Calculated properties

At the r2SCAN level, NbAl<sub>3</sub> (space group I4/mmm) (D022 structure, in uniaxial strain normal to (100), lateral lattice held) shows a longitudinal modulus (at small strain) of 266 GPa.